- cubic CrMnFeSi (space group F-43m): r2SCAN + spin-orbit coupling spin-only magnetisation 0.27 T